compound	symmetry	case	functional	remark	result
TiNb3N3	Immm, no. 71	-	SevenNet-l3i5 (machine-learned potential)	without LO-TO splitting	highest zone-center phonon frequency 533 cm-1
CsCl-type GaRu	-	+1.5% biaxial strain in the (001) plane, other dimensions held	GW (G0W0@PBEsol)	-	density of states within about 0.2 eV of the Fermi level 0.898 states/eV per atom; mean Fermi velocity 5.021 10⁵ m/s
SnLi4S4	I-42m, no. 121	-	PET-OMAD-S (machine-learned potential)	-	lowest optical phonon at the zone centre (negative if imaginary) 94.09 cm⁻¹
Fe2Ca3O5Br2	I4/mmm, no. 139	-4.5% biaxial strain in the (001) plane	r2SCAN+D3(BJ)	-	lattice constant a 3.682 Å; lattice constant c 26.29 Å; density 4.396 g/cm³; mean distance to the nearest neighbour 2.200 Å; shortest distance from O to its first shell of neighbours 1.858 Å; longest distance from O to its first shell of neighbours 1.939 Å
TiZr3Se8	Immm, no. 71	-	PET-OMat-S (machine-learned potential)	-	highest zone-centre vibration of the computed cell 273.4 cm⁻¹; energy relative to the Cmmm order 0.633 meV/atom
ZnCoNb2	P4/mmm, no. 123	-	HSE06	-	density of states within about 0.2 eV of the Fermi level 0.679 states/eV per atom; mean Fermi velocity 4.622 10⁵ m/s; shear modulus (Hill average) 56.22 GPa; Young's modulus (Hill average) 151.9 GPa; elastic constant C11 296.7 GPa; elastic constant C12 128.4 GPa
Cd2SnGeP2As2	C2	-	PBEsol	-	formation energy -0.08 eV/atom
Zn3HgS2Se2	Pmm2, no. 25	-	r2SCAN	-	transverse speed of sound in a polycrystal 2.125 km/s; elastic Debye temperature 250.9 K